First-principles data

Calculations on Pd2Cu3Ga8 (space group Cmmm) with r²SCAN yield a states at the Fermi level of 0.30 per eV per atom.

With r²SCAN, we obtain for SnGa8Zn6 (space group R-3, no. 148) an energy of formation of 0.11 eV per atom.

With r²SCAN, we obtain for BaSrGa (space group C2/m) a plasma frequency of 2.96 eV, a rms Fermi velocity of 4.41 ×10⁵ m/s, a resistivity times mean free path of 26.3 ×10⁻¹⁶ Ω m², a lowest plasma frequency of 2.37 eV, a highest plasma frequency of 3.41 eV and a resistivity times mean free path along best axis of 20.7 ×10⁻¹⁶ Ω m².

Calculations on C2H5Cl (space group P21/c) with r2SCAN+rVV10 yield a field gradient Vzz (Cl) of 33.2 ×10²¹ V/m², a field gradient's asymmetry (Cl) of 0.02, a quadrupole coupling size (Cl) of 65.6 MHz and a highest NQR line (Cl) of 32.8 MHz.

With r2SCAN+rVV10 shifted to the HSE06 gap, we obtain for Cs2GeCl5F (space group I4mm, no. 107) a refractive index at 589 nm (across c) of 1.74 and a refractive index at 589 nm (along c) of 1.71.

With r²SCAN, we obtain for Sn-119 Moessbauer spectrometry of SnAl2Y2 (space group Cmmm, no. 65) an isomer shift against CaSnO3 or SnO2 (Sn) of 1.89 mm/s, a quadrupole splitting (Sn) of 1.44 mm/s, a field gradient Vzz (Sn) of -17.3 ×10²¹ V/m² and a field gradient's asymmetry (Sn) of 0.17.

Calculations on rubidium hexafluororuthenate(V) (RbRuF6) (space group R-3m, no. 166) with r²SCAN yield a net moment of 0.00 μB per atom.

Calculations on C13H11ClN2O7 (space group P-1, no. 2) with r2SCAN+rVV10 shifted to the HSE06 gap yield a refractive index at 589 nm (at 25° from a) of 1.63, a refractive index at 589 nm (at 37° from b) of 1.82 and a refractive index at 589 nm (at 4° from c) of 1.93.

With r²SCAN, we obtain for AuCoCaP (space group P4/nmm, no. 129) a field gradient Vzz (Ca) of -2.08 ×10²¹ V/m², a field gradient's asymmetry (Ca) of 0.00, a quadrupole coupling size (Ca) of 2.06 MHz, a highest NQR line (Ca) of 0.440 MHz, a field gradient Vzz (Co) of -1.91 ×10²¹ V/m² and a field gradient's asymmetry (Co) of 0.00.

Calculations on Zn3NiSr (space group Pm-3m, no. 221) with r²SCAN yield a states at the Fermi level per eV per atom of its element (Sr 4d) of 0.60, a states at the Fermi level per eV per atom of its element (Ni 3d) of 0.37 and a states at the Fermi level per eV per atom of its element (Zn 3d) of 0.004.

With r2SCAN+rVV10, we obtain for Pd2BaSe4 (space group P21/m, no. 11) a field gradient Vzz (Ba) of -3.61 ×10²¹ V/m², a field gradient's asymmetry (Ba) of 0.09, a quadrupole coupling size (Ba) of 20.6 MHz and a highest NQR line (Ba) of 10.3 MHz.

With r2SCAN+rVV10, we obtain for SnTlLiTe2 (space group C2/m, no. 12) a mean Bader basin volume (Li) of 4.0 Å³, a mean Bader basin volume (Tl) of 32.2 Å³, a mean Bader basin volume (Sn) of 30.9 Å³ and a mean Bader basin volume (Te) of 45.5 Å³.